Relaxed structures from a DFT study of an O vacancy near the interface of SiO2 on Si(110)

They can include metastable forms and reference structures, such as a clean host or a free molecule. Learned potentials proposed many of the starting structures, and made any amorphous part.

A periodic cell (H6O72Si152, charge -2), relaxed in r2SCAN:
230
Lattice="10.8886 0 0 0 11.5491 0 -0.1241 0.8352 31.0585" pbc="T T T"
Si 1.544 4.159 0.54
Si 1.53 0.368 0.629
Si 7.965 2.224 0.642
Si 8.009 6.149 0.613
Si 2.904 6.101 0.692
Si 1.478 7.955 0.692
Si 2.767 9.927 0.725
Si 2.927 2.262 0.783
Si 8.093 9.988 0.819
Si 6.664 0.279 0.861
Si 6.718 4.205 0.854
Si 6.722 8.094 0.859
Si 9.542 2.267 2.449
Si 0.067 4.185 2.446
Si 9.557 6.112 2.449
Si 0.052 0.362 2.509
Si 0.037 8.024 2.566
Si 9.579 9.974 2.627
Si 4.112 6.103 2.712
Si 4.04 9.949 2.712
Si 5.385 0.32 2.786
Si 4.088 2.278 2.801
Si 5.45 4.186 2.794
Si 5.429 8.053 2.786
Si 1.337 0.344 4.522
Si 8.223 2.253 4.464
Si 1.327 4.191 4.49
Si 8.226 6.102 4.465
Si 6.854 0.334 4.601
Si 2.676 2.269 4.633
Si 6.877 4.18 4.621
Si 2.695 6.104 4.574
Si 1.338 8.025 4.551
Si 6.865 8.028 4.625
Si 2.677 9.956 4.599
Si 8.214 9.957 4.567
Si 9.535 2.245 6.435
Si -0.007 4.172 6.44
Si 9.528 6.1 6.443
Si -0.001 0.316 6.469
Si 5.45 0.31 6.502
Si 4.086 2.246 6.518
Si 5.462 4.158 6.507
Si 4.088 6.083 6.487
Si -0.002 8.013 6.486
Si 5.453 8.003 6.517
Si 4.085 9.937 6.502
Si 9.536 9.944 6.508
Si 1.366 0.293 8.403
Si 6.797 0.297 8.427
Si 2.719 2.217 8.424
Si 8.159 2.217 8.361
Si 1.36 4.149 8.379
Si 6.802 4.147 8.431
Si 2.725 6.064 8.406
Si 8.151 6.072 8.369
Si 1.37 7.995 8.41
Si 2.729 9.915 8.425
Si 8.152 9.916 8.411
Si 6.793 7.998 8.456
Si 9.517 2.198 10.289
Si -0.024 4.128 10.291
Si 5.426 4.121 10.342
Si 4.075 6.054 10.344
Si 9.51 6.06 10.298
Si -0.011 7.969 10.328
Si 9.515 9.894 10.33
Si -0.017 11.814 10.312
Si 5.425 11.823 10.333
Si 4.065 2.202 10.351
Si 5.428 7.974 10.392
Si 4.07 9.902 10.37
Si 2.674 2.174 12.243
Si 8.15 2.172 12.203
Si 1.331 4.118 12.226
Si 8.145 6.033 12.221
Si 6.793 11.795 12.245
Si 6.791 4.107 12.259
Si 2.702 6.032 12.253
Si 1.33 7.953 12.275
Si 6.778 7.959 12.342
Si 2.698 9.866 12.296
Si 8.153 9.865 12.251
Si 1.33 11.792 12.254
Si 4.06 2.141 14.138
Si 9.53 2.159 14.108
Si 9.486 6.024 14.146
Si 5.401 11.771 14.146
Si -0.024 4.098 14.153
Si 5.397 4.068 14.164
Si 4.075 6.027 14.173
Si -0.029 7.933 14.205
Si 9.484 9.844 14.193
Si -0.033 11.763 14.182
Si 5.407 7.947 14.301
Si 4.025 9.854 14.262
Si 8.186 2.144 16.014
Si 1.469 4.08 15.993
Si 8.047 5.999 16.014
Si 2.75 2.117 16.072
Si 6.759 4.04 16.077
Si 2.752 6.04 16.104
Si 8.053 9.847 16.069
Si 1.321 11.79 16.121
Si 6.76 11.8 16.052
Si 1.297 7.918 16.177
Si 2.674 9.842 16.223
Si 6.689 7.933 16.334
Si 9.476 5.872 17.825
Si 9.613 2.261 17.899
Si 0.147 4.129 17.864
Si 9.409 9.914 17.948
Si 4.086 2.129 18.015
Si 5.429 4.054 18.036
Si 10.655 7.902 18.005
Si -0.062 11.767 18.031
Si 5.44 11.756 17.988
Si 4.065 5.976 18.082
Si 3.996 9.916 18.228
Si 5.358 7.912 18.456
O 8.564 2.678 19.114
H 3.188 2.121 19.212
O 8.557 5.445 19.152
O 0.939 4.272 19.331
O 6.456 11.727 19.297
O 6.345 4.05 19.429
O 3.056 5.87 19.381
O 8.534 10.042 19.358
O 0.821 11.567 19.419
O 3.116 10.279 19.598
Si 7.936 4.047 19.7
Si 1.831 5.278 20.234
Si 7.41 10.814 20.213
Si 0.24 7.887 20.282
Si 1.728 10.624 20.368
O 0.967 6.52 20.805
O 1.039 9.218 20.768
H 9.806 7.937 20.934
Si 5.99 8.133 20.89
O 6.57 9.657 20.983
O 8.291 3.986 21.256
O 8.061 11.823 21.303
O 2.401 4.47 21.504
O 4.554 8.159 21.696
O 1.885 11.423 21.76
O 6.917 7.179 21.906
O 4.888 3.953 22.345
O 3.048 2.062 22.387
Si 3.296 3.653 22.533
Si 8.694 4.557 22.685
O 9.119 6.126 22.673
Si 7.655 0.806 22.771
O 6.556 1.985 22.759
Si 2.026 0.946 22.95
Si 8.028 7.244 23.124
O 9.936 3.721 23.269
Si 4.414 8.296 23.304
O 8.357 8.838 23.296
O 0.653 1.663 23.432
Si 6.04 3.392 23.351
O 6.959 11.137 23.545
O 8.969 1.279 23.565
O 7.321 4.364 23.55
O 3.198 9.266 23.708
O 5.796 8.861 23.945
Si 10.163 2.28 23.975
O 4.082 6.839 23.957
O 2.898 4.019 24.07
Si 7.196 9.661 24.109
O 2.631 11.749 24.258
H 0.387 9.111 24.549
O 0.773 9.987 24.602
O 7.835 6.846 24.726
Si 2.37 10.219 24.726
O 5.323 3.26 24.809
Si 3.883 3.788 25.343
Si 3.6 6.698 25.503
O 10.094 2.525 25.582
O 1.999 6.98 25.613
O 7.601 9.841 25.667
O 10.284 7.177 25.872
Si 8.794 6.499 25.998
O 9.067 4.901 26.083
O 3.991 5.234 26.074
H 6.786 12.213 26.188
O 3.275 2.677 26.324
O 4.386 7.833 26.331
O 2.868 9.988 26.254
Si 9.452 3.466 26.737
Si 0.795 7.054 26.694
Si 6.82 10.843 26.698
O 5.328 10.285 26.862
Si 4.1 9.273 27.021
O 8.107 7.065 27.348
O 8.118 2.833 27.409
O 1.379 1.324 27.59
O 0.873 5.765 27.635
O 1.015 8.308 27.673
Si 2.655 2.294 27.755
O 10.471 3.618 27.991
O 7.513 10.82 28.156
O 9.876 12.029 28.338
O 2.174 3.654 28.495
O 9.711 9.425 28.513
Si 0.794 4.491 28.607
O 3.902 8.937 28.591
O 3.749 1.512 28.657
O 7.395 5 28.68
Si 7.432 6.6 28.745
O 5.926 2.895 28.849
Si 7.452 3.403 28.779
O 5.924 7.189 28.836
Si 0.549 12.133 28.763
Si 0.388 9.189 28.861
O 1.135 10.627 28.903
Si 8.942 10.806 28.871
Si 4.789 8.045 29.626
Si 4.819 2.108 29.718
O 8.318 7.043 30.04
O 8.312 2.968 30.089
O 0.575 4.919 30.148
O 0.68 1.343 30.186
O 0.526 8.533 30.323
O 3.782 7.058 30.42
O 8.826 10.925 30.465
O 5.562 0.955 30.566
O 5.552 9.048 30.63
H 3.571 10.766 30.628
O 4.021 3.101 30.707
H 5.632 5.087 30.78

A periodic cell (H6O72Si152, charge +2), relaxed in r2SCAN:
230
Lattice="10.8886 0 0 0 11.5491 0 -0.1241 0.8352 31.0585" pbc="T T T"
Si 1.515 4.111 0.502
Si 1.497 0.321 0.582
Si 7.932 2.165 0.603
Si 7.97 6.093 0.585
Si 1.44 7.906 0.649
Si 2.905 2.208 0.743
Si 2.878 6.05 0.656
Si 2.734 9.872 0.684
Si 6.624 0.222 0.825
Si 6.676 4.149 0.822
Si 6.682 8.046 0.83
Si 8.07 9.934 0.78
Si 9.506 2.211 2.415
Si 0.038 4.122 2.416
Si 9.517 6.054 2.424
Si 0.026 0.299 2.479
Si 0.006 7.959 2.538
Si 9.544 9.918 2.6
Si 4.074 6.053 2.685
Si 3.994 9.892 2.68
Si 5.349 0.253 2.759
Si 4.048 2.221 2.773
Si 5.416 4.121 2.765
Si 5.397 7.993 2.768
Si 8.198 2.195 4.436
Si 8.202 6.044 4.443
Si 1.301 0.291 4.495
Si 1.291 4.139 4.46
Si 1.302 7.973 4.524
Si 8.194 9.9 4.546
Si 6.82 0.282 4.571
Si 2.65 2.207 4.614
Si 6.839 4.133 4.592
Si 2.67 6.042 4.553
Si 6.832 7.981 4.602
Si 2.652 9.893 4.58
Si 9.507 2.207 6.411
Si -0.022 4.124 6.423
Si 9.502 6.061 6.425
Si -0.016 0.269 6.455
Si 5.44 0.275 6.484
Si 4.063 2.213 6.496
Si 5.449 4.121 6.493
Si 4.064 6.054 6.467
Si -0.017 7.965 6.474
Si 5.442 7.968 6.509
Si 4.062 9.907 6.479
Si 9.512 9.906 6.489
Si 1.351 0.283 8.388
Si 6.784 0.282 8.411
Si 2.718 2.199 8.419
Si 8.159 2.193 8.358
Si 1.344 4.136 8.364
Si 6.788 4.131 8.421
Si 2.724 6.045 8.402
Si 8.153 6.046 8.369
Si 1.351 7.981 8.403
Si 2.725 9.893 8.424
Si 8.153 9.891 8.414
Si 6.779 7.982 8.452
Si 4.065 2.207 10.348
Si 9.518 2.205 10.289
Si -0.006 4.125 10.3
Si 4.072 6.059 10.344
Si 9.51 6.064 10.302
Si 0.003 7.969 10.34
Si 9.516 9.901 10.335
Si -0.001 11.812 10.327
Si 5.439 11.817 10.345
Si 5.44 4.119 10.351
Si 5.443 7.97 10.402
Si 4.067 9.905 10.372
Si 8.169 2.195 12.222
Si 1.348 4.143 12.237
Si 8.165 6.054 12.238
Si 2.699 2.191 12.264
Si 6.802 4.134 12.271
Si 2.726 6.052 12.271
Si 1.347 7.981 12.29
Si 2.724 9.887 12.316
Si 8.177 9.89 12.272
Si 1.343 11.816 12.271
Si 6.803 11.822 12.26
Si 6.796 7.992 12.355
Si 9.549 2.205 14.125
Si 4.081 2.191 14.162
Si 0.01 4.136 14.174
Si 5.431 4.111 14.192
Si 4.103 6.081 14.192
Si 9.51 6.071 14.166
Si 0.008 7.97 14.235
Si 9.509 9.889 14.215
Si -0.001 11.806 14.209
Si 5.433 11.812 14.175
Si 5.453 7.987 14.33
Si 4.053 9.9 14.284
Si 8.223 2.194 16.039
Si 1.5 4.142 16.013
Si 8.08 6.045 16.033
Si 2.785 2.169 16.106
Si 6.786 4.095 16.108
Si 2.789 6.093 16.124
Si 8.089 9.891 16.099
Si 1.353 11.846 16.144
Si 6.796 11.855 16.075
Si 1.325 7.971 16.21
Si 2.708 9.892 16.252
Si 6.719 7.983 16.372
Si 9.645 2.313 17.932
Si 0.184 4.179 17.897
Si 9.506 5.926 17.853
Si 10.69 7.946 18.038
Si 9.444 9.961 17.986
Si 5.478 11.803 18.021
Si 4.119 2.18 18.051
Si 5.455 4.111 18.078
Si 4.09 6.039 18.113
Si -0.024 11.816 18.069
Si 4.036 9.957 18.257
Si 5.398 7.958 18.496
O 8.567 2.738 19.1
H 3.206 2.16 19.232
O 8.574 5.497 19.154
O 0.983 4.322 19.337
O 6.51 11.774 19.296
O 3.058 5.948 19.378
O 8.558 10.077 19.37
O 0.874 11.611 19.425
O 6.37 4.116 19.454
O 3.152 10.322 19.602
Si 7.963 4.102 19.735
Si 7.441 10.855 20.244
Si 1.867 5.324 20.268
Si 0.265 7.928 20.335
Si 1.772 10.667 20.398
O 0.981 6.552 20.828
O 1.078 9.257 20.764
Si 6.011 8.172 20.937
H 9.82 7.99 20.953
O 6.578 9.698 20.976
O 8.351 4.026 21.269
O 8.098 11.858 21.317
O 2.46 4.503 21.502
O 4.562 8.183 21.695
O 1.929 11.459 21.774
O 6.947 7.208 21.901
O 3.09 2.09 22.383
O 4.929 3.981 22.357
Si 3.34 3.677 22.548
Si 8.733 4.585 22.718
O 9.142 6.159 22.688
Si 7.688 0.833 22.796
O 6.591 2.011 22.764
Si 2.071 0.983 22.972
Si 8.042 7.266 23.145
O 9.976 3.748 23.288
Si 4.408 8.314 23.315
O 8.363 8.858 23.32
O 0.697 1.697 23.436
Si 6.071 3.411 23.371
O 9.011 1.299 23.568
O 7.354 4.382 23.562
O 6.987 11.159 23.553
O 3.186 9.277 23.706
O 5.796 8.888 23.931
Si 10.203 2.298 23.981
O 4.089 6.849 23.95
O 2.922 4.036 24.077
Si 7.195 9.682 24.127
O 2.669 11.77 24.271
H 0.357 9.18 24.537
O 0.765 10.047 24.574
O 7.821 6.851 24.734
Si 2.364 10.241 24.722
O 5.346 3.269 24.823
Si 3.903 3.797 25.353
Si 3.605 6.697 25.496
O 10.124 2.525 25.59
O 2.001 6.964 25.602
O 7.564 9.851 25.694
O 10.276 7.153 25.871
Si 8.785 6.483 25.993
O 9.044 4.885 26.081
O 4.009 5.243 26.084
H 6.745 12.225 26.221
O 3.278 2.686 26.33
O 4.381 7.842 26.323
O 2.833 9.983 26.257
Si 9.444 3.452 26.724
Si 0.795 7.025 26.673
Si 6.776 10.851 26.718
O 5.286 10.296 26.906
Si 4.067 9.271 27.016
O 8.107 2.807 27.388
O 8.097 7.035 27.353
O 1.361 1.296 27.568
O 0.883 5.739 27.625
Si 2.635 2.27 27.734
O 1.002 8.278 27.664
O 10.438 3.603 28.001
O 7.472 10.812 28.183
O 9.851 12.002 28.322
O 2.148 3.608 28.519
O 9.68 9.394 28.504
O 3.713 1.47 28.649
Si 0.777 4.465 28.584
O 3.857 8.902 28.589
Si 7.438 3.362 28.75
O 7.37 4.962 28.71
Si 7.41 6.562 28.726
Si 0.525 12.101 28.726
O 5.917 2.841 28.849
O 5.903 7.15 28.84
Si 0.359 9.158 28.832
Si 8.917 10.779 28.848
O 1.105 10.596 28.914
Si 4.752 8.002 29.593
Si 4.798 2.053 29.686
O 8.289 7.008 30.04
O 8.292 2.917 30.076
O 0.547 4.893 30.137
O 0.645 1.308 30.166
O 0.489 8.487 30.303
O 3.758 7.005 30.408
O 8.823 10.893 30.461
O 5.522 0.889 30.551
O 5.497 8.995 30.635
H 3.559 10.718 30.608
O 4.021 3.042 30.712
H 5.576 5.027 30.765

A periodic cell (H6O72Si152, charge -1, net moment 1 μB), relaxed in r2SCAN:
230
Lattice="10.8886 0 0 0 11.5491 0 -0.1241 0.8352 31.0585" pbc="T T T"
Si 1.505 4.093 0.533
Si 1.483 0.3 0.617
Si 7.91 2.147 0.63
Si 7.949 6.071 0.611
Si 2.857 6.036 0.682
Si 1.425 7.884 0.676
Si 2.712 9.854 0.716
Si 6.611 0.198 0.84
Si 2.882 2.189 0.771
Si 6.658 4.124 0.844
Si 8.048 9.911 0.807
Si 6.669 8.019 0.852
Si 9.489 2.184 2.435
Si 0.016 4.101 2.438
Si 9.5 6.024 2.44
Si -0.001 0.278 2.499
Si 10.87 7.938 2.555
Si 9.526 9.889 2.619
Si 4.058 6.022 2.703
Si 3.982 9.864 2.703
Si 5.331 0.233 2.772
Si 4.034 2.192 2.792
Si 5.391 4.101 2.786
Si 5.374 7.972 2.782
Si 1.286 0.263 4.513
Si 8.177 2.178 4.459
Si 1.278 4.112 4.481
Si 8.178 6.025 4.462
Si 1.288 7.945 4.536
Si 6.809 0.255 4.583
Si 2.627 2.189 4.63
Si 6.827 4.104 4.604
Si 2.647 6.026 4.571
Si 6.819 7.953 4.611
Si 2.628 9.876 4.594
Si 8.172 9.881 4.564
Si 9.5 2.186 6.426
Si 10.85 4.115 6.44
Si 9.493 6.039 6.434
Si 5.424 0.266 6.493
Si 10.855 0.26 6.469
Si 4.057 2.196 6.503
Si 5.433 4.113 6.505
Si 4.059 6.036 6.474
Si 5.427 7.959 6.518
Si 10.855 7.953 6.484
Si 4.056 9.889 6.485
Si 9.505 9.886 6.499
Si 1.354 0.272 8.388
Si 6.783 0.275 8.412
Si 2.708 2.2 8.424
Si 8.145 2.196 8.367
Si 1.346 4.128 8.366
Si 6.786 4.124 8.422
Si 2.716 6.045 8.409
Si 8.14 6.05 8.377
Si 1.356 7.971 8.399
Si 2.718 9.894 8.428
Si 8.142 9.896 8.42
Si 6.78 7.975 8.451
Si 0 0.278 10.321
Si 5.437 0.282 10.341
Si 4.075 2.21 10.341
Si 9.529 2.208 10.28
Si -0.01 4.138 10.298
Si 5.437 4.132 10.35
Si 4.083 6.063 10.337
Si 9.521 6.068 10.292
Si 0.005 7.982 10.334
Si 9.531 9.904 10.322
Si 5.444 7.984 10.4
Si 4.081 9.906 10.361
Si 8.178 2.216 12.211
Si 1.36 4.162 12.224
Si 8.177 6.076 12.232
Si 6.822 11.834 12.242
Si 2.705 2.22 12.253
Si 6.82 4.149 12.254
Si 2.734 6.076 12.263
Si 1.365 7.997 12.27
Si 6.816 8.006 12.337
Si 2.732 9.913 12.3
Si 8.189 9.912 12.257
Si 1.361 11.833 12.254
Si 4.108 2.217 14.138
Si 9.575 2.229 14.105
Si 9.535 6.095 14.149
Si 5.449 4.146 14.173
Si 0.025 4.168 14.161
Si 4.128 6.107 14.173
Si 0.023 8.002 14.215
Si 9.534 9.913 14.193
Si 0.016 11.837 14.191
Si 5.45 11.848 14.154
Si 5.466 8.024 14.311
Si 4.078 9.928 14.26
Si 8.245 2.228 16.019
Si 1.53 4.168 15.991
Si 8.107 6.085 16.024
Si 2.809 2.204 16.08
Si 6.82 4.126 16.079
Si 2.81 6.127 16.108
Si 8.11 9.932 16.079
Si 1.379 11.876 16.124
Si 6.817 11.884 16.055
Si 1.354 8 16.182
Si 2.73 9.926 16.228
Si 6.747 8.016 16.343
Si 9.534 5.947 17.834
Si 9.672 2.341 17.902
Si 0.206 4.207 17.863
Si 4.149 2.214 18.022
Si 5.489 4.14 18.038
Si 10.71 7.978 18.009
Si 9.467 9.989 17.958
Si -0.004 11.846 18.042
Si 5.497 11.834 17.999
Si 4.116 6.054 18.087
Si 4.053 9.992 18.231
Si 5.407 7.988 18.463
O 8.612 2.758 19.103
H 3.248 2.214 19.215
O 8.622 5.52 19.163
O 1 4.34 19.322
O 6.511 11.789 19.303
O 6.401 4.14 19.428
O 3.112 5.936 19.386
O 8.583 10.106 19.359
O 0.882 11.642 19.422
O 3.172 10.356 19.595
Si 7.992 4.123 19.709
Si 1.888 5.339 20.239
Si 7.454 10.863 20.223
Si 0.29 7.945 20.289
Si 1.782 10.686 20.37
O 1.096 9.276 20.75
O 1.019 6.579 20.804
H 9.857 7.994 20.943
Si 6.021 8.181 20.904
O 6.609 9.701 20.978
O 8.335 4.034 21.262
O 8.098 11.86 21.321
O 2.444 4.516 21.502
O 4.579 8.201 21.695
O 1.925 11.461 21.77
O 6.943 7.216 21.906
O 3.069 2.097 22.391
O 4.913 3.98 22.356
Si 3.321 3.686 22.538
Si 8.718 4.583 22.707
O 9.135 6.155 22.7
Si 7.674 0.828 22.791
O 6.57 2.002 22.769
Si 2.053 0.981 22.965
Si 8.035 7.266 23.144
O 9.957 3.744 23.289
Si 4.418 8.318 23.307
O 8.368 8.856 23.331
O 0.674 1.688 23.44
Si 6.055 3.407 23.366
O 8.985 1.301 23.584
O 7.34 4.375 23.559
O 6.977 11.154 23.555
O 3.202 9.288 23.708
O 4.075 6.855 23.942
O 5.801 8.879 23.95
Si 10.183 2.298 23.987
O 2.906 4.043 24.072
Si 7.197 9.68 24.13
O 2.651 11.774 24.271
H 0.385 9.149 24.513
O 0.773 10.024 24.575
O 7.81 6.848 24.736
Si 2.37 10.241 24.724
O 5.326 3.267 24.819
Si 3.882 3.793 25.35
Si 3.586 6.697 25.487
O 10.109 2.527 25.595
O 1.981 6.959 25.595
O 7.575 9.856 25.694
O 10.258 7.139 25.88
Si 8.763 6.475 26.005
O 9.02 4.875 26.086
O 3.993 5.242 26.074
H 6.735 12.215 26.23
O 3.254 2.682 26.321
O 4.362 7.836 26.317
O 2.84 9.988 26.258
Si 9.426 3.447 26.74
Si 0.781 7.019 26.681
Si 6.78 10.841 26.729
O 5.293 10.273 26.9
Si 4.064 9.261 27.027
O 8.095 2.791 27.401
O 8.072 7.027 27.36
O 1.345 1.293 27.574
O 0.876 5.73 27.625
Si 2.623 2.263 27.738
O 0.994 8.276 27.66
O 10.429 3.607 28.004
O 7.473 10.802 28.187
O 9.843 11.991 28.342
O 2.141 3.608 28.505
O 9.679 9.386 28.498
O 3.711 1.462 28.632
Si 0.77 4.462 28.601
O 3.853 8.889 28.59
O 7.351 4.945 28.682
Si 7.386 6.545 28.742
Si 0.52 12.094 28.746
O 5.894 2.831 28.847
Si 7.418 3.347 28.769
O 5.876 7.13 28.835
Si 0.356 9.15 28.843
O 1.104 10.588 28.896
Si 8.913 10.764 28.874
Si 4.736 7.985 29.615
Si 4.781 2.039 29.7
O 8.266 6.979 30.047
O 8.271 2.905 30.085
O 0.544 4.887 30.144
O 0.649 1.296 30.176
O 0.485 8.48 30.304
O 3.731 6.995 30.412
O 5.513 0.875 30.546
O 8.81 10.857 30.476
O 5.496 8.98 30.632
H 3.524 10.688 30.627
O 3.982 3.018 30.707
H 5.571 5.01 30.773

A periodic cell (H6O72Si152), relaxed in r2SCAN:
230
Lattice="10.8886 0 0 0 11.5491 0 -0.1241 0.8352 31.0585" pbc="T T T"
Si 1.519 4.114 0.522
Si 1.499 0.322 0.606
Si 7.928 2.171 0.621
Si 7.968 6.097 0.601
Si 2.873 6.058 0.673
Si 1.443 7.907 0.666
Si 2.729 9.878 0.703
Si 6.63 0.223 0.837
Si 2.898 2.213 0.763
Si 6.679 4.149 0.835
Si 6.686 8.043 0.843
Si 8.064 9.935 0.798
Si 9.509 2.211 2.429
Si 0.034 4.13 2.431
Si 9.52 6.053 2.433
Si 0.019 0.307 2.492
Si 0.001 7.967 2.547
Si 9.545 9.917 2.611
Si 4.077 6.049 2.696
Si 4 9.892 2.693
Si 5.349 0.262 2.767
Si 4.053 2.22 2.785
Si 5.411 4.13 2.777
Si 5.391 8 2.773
Si 1.303 0.29 4.508
Si 8.195 2.205 4.452
Si 1.294 4.138 4.476
Si 8.197 6.052 4.454
Si 1.305 7.972 4.532
Si 6.824 0.281 4.579
Si 2.645 2.217 4.621
Si 6.843 4.13 4.598
Si 2.664 6.053 4.561
Si 6.835 7.979 4.604
Si 2.647 9.905 4.585
Si 8.19 9.909 4.555
Si 9.511 2.204 6.423
Si 10.861 4.136 6.434
Si 9.505 6.06 6.432
Si -0.021 0.282 6.462
Si 5.436 0.285 6.486
Si 4.066 2.212 6.5
Si 5.444 4.131 6.496
Si 4.068 6.052 6.47
Si -0.021 7.976 6.478
Si 5.438 7.978 6.508
Si 4.066 9.906 6.48
Si 9.515 9.905 6.494
Si 1.358 0.279 8.389
Si 6.786 0.282 8.412
Si 2.714 2.209 8.42
Si 8.151 2.206 8.362
Si 1.349 4.134 8.368
Si 6.789 4.131 8.422
Si 2.721 6.055 8.404
Si 8.145 6.06 8.372
Si 1.359 7.978 8.4
Si 6.781 7.981 8.448
Si 2.723 9.903 8.422
Si 8.146 9.904 8.412
Si 5.433 0.28 10.34
Si 4.069 2.206 10.346
Si 9.522 2.204 10.286
Si -0.012 4.138 10.298
Si 5.435 4.131 10.35
Si 4.076 6.058 10.341
Si 9.514 6.062 10.297
Si 0 7.979 10.332
Si 9.522 9.899 10.326
Si -0.006 11.824 10.319
Si 5.439 7.982 10.396
Si 4.074 9.902 10.366
Si 8.167 2.204 12.216
Si 1.348 4.144 12.232
Si 8.164 6.063 12.235
Si 6.809 11.818 12.249
Si 2.692 2.204 12.256
Si 6.807 4.133 12.264
Si 2.721 6.063 12.266
Si 1.351 7.981 12.279
Si 6.801 7.989 12.343
Si 2.72 9.9 12.303
Si 8.177 9.898 12.26
Si 1.346 11.815 12.26
Si 4.086 2.189 14.147
Si 9.554 2.204 14.116
Si 0.007 4.144 14.168
Si 5.429 4.119 14.18
Si 4.106 6.08 14.183
Si 9.515 6.07 14.159
Si 0.006 7.979 14.224
Si 9.513 9.887 14.2
Si -0.003 11.813 14.195
Si 5.431 11.823 14.158
Si 5.448 7.997 14.315
Si 4.057 9.9 14.267
Si 8.221 2.199 16.028
Si 1.505 4.137 16.004
Si 8.084 6.053 16.031
Si 2.786 2.174 16.088
Si 6.794 4.095 16.092
Si 2.787 6.097 16.116
Si 8.087 9.901 16.085
Si 1.357 11.846 16.131
Si 6.796 11.854 16.061
Si 1.331 7.97 16.194
Si 2.707 9.896 16.236
Si 6.723 7.983 16.35
Si 9.511 5.92 17.843
Si 9.649 2.311 17.915
Si 0.183 4.18 17.879
Si 4.124 2.182 18.032
Si 10.688 7.951 18.023
Si 9.445 9.961 17.966
Si 5.477 11.807 18.004
Si 5.462 4.112 18.055
Si 4.094 6.031 18.098
Si -0.026 11.817 18.05
Si 4.034 9.964 18.239
Si 5.389 7.962 18.475
O 8.583 2.732 19.104
H 3.218 2.176 19.22
O 8.586 5.495 19.159
O 0.982 4.314 19.331
O 6.497 11.769 19.297
O 6.375 4.109 19.44
O 3.077 5.926 19.382
O 8.563 10.083 19.361
O 0.863 11.609 19.421
O 3.156 10.333 19.596
Si 7.967 4.098 19.719
Si 7.439 10.849 20.229
Si 1.867 5.317 20.251
Si 0.271 7.925 20.308
Si 1.768 10.665 20.38
O 0.989 6.551 20.813
O 1.087 9.252 20.757
Si 6.01 8.167 20.914
H 9.835 7.987 20.952
O 6.589 9.69 20.977
O 8.332 4.018 21.265
O 8.089 11.852 21.314
O 2.442 4.5 21.503
O 4.567 8.185 21.695
O 1.916 11.453 21.768
O 6.939 7.204 21.903
O 3.073 2.086 22.386
O 4.915 3.974 22.355
Si 3.324 3.674 22.542
Si 8.719 4.577 22.708
O 9.133 6.149 22.688
Si 7.676 0.825 22.788
O 6.576 2.001 22.765
Si 2.055 0.974 22.965
Si 8.036 7.26 23.14
O 9.96 3.739 23.285
Si 4.413 8.31 23.31
O 8.363 8.852 23.319
O 0.679 1.685 23.438
Si 6.058 3.404 23.366
O 6.977 11.151 23.55
O 8.993 1.294 23.572
O 7.341 4.374 23.559
O 3.193 9.277 23.707
O 4.082 6.847 23.948
O 5.797 8.878 23.941
Si 10.187 2.292 23.983
O 2.911 4.033 24.074
Si 7.195 9.676 24.124
O 2.655 11.765 24.267
H 0.374 9.153 24.531
O 0.77 10.025 24.58
O 7.82 6.848 24.733
Si 2.368 10.235 24.723
O 5.333 3.264 24.819
Si 3.891 3.792 25.351
Si 3.596 6.695 25.494
O 10.111 2.525 25.591
O 1.993 6.963 25.602
O 7.576 9.851 25.688
O 10.27 7.153 25.874
Si 8.779 6.483 25.999
O 9.04 4.884 26.083
O 4 5.239 26.078
H 6.748 12.218 26.216
O 3.268 2.681 26.326
O 4.375 7.837 26.321
O 2.843 9.984 26.256
Si 9.438 3.453 26.733
Si 0.789 7.029 26.681
Si 6.786 10.845 26.718
O 5.297 10.284 26.893
Si 4.073 9.266 27.021
O 8.104 2.805 27.397
O 8.09 7.037 27.355
O 1.357 1.302 27.576
O 0.874 5.742 27.629
Si 2.634 2.273 27.741
O 1.003 8.285 27.663
O 10.441 3.607 28.001
O 7.48 10.811 28.179
O 9.851 12.005 28.335
O 2.15 3.62 28.507
O 9.686 9.398 28.499
O 3.718 1.476 28.645
Si 0.777 4.47 28.596
O 3.865 8.902 28.589
O 7.369 4.962 28.692
Si 7.406 6.562 28.737
Si 0.527 12.107 28.743
O 5.908 2.85 28.848
Si 7.432 3.363 28.763
O 5.897 7.149 28.837
Si 0.364 9.163 28.841
O 1.11 10.601 28.905
Si 8.921 10.778 28.863
Si 4.754 8.003 29.609
Si 4.795 2.06 29.699
O 8.288 7.002 30.043
O 8.287 2.919 30.082
O 0.551 4.897 30.143
O 0.654 1.313 30.175
O 0.493 8.496 30.306
O 3.754 7.011 30.413
O 8.82 10.879 30.468
O 5.528 0.899 30.552
O 5.508 9.002 30.631
H 3.547 10.712 30.619
O 4.005 3.045 30.71
H 5.585 5.036 30.771
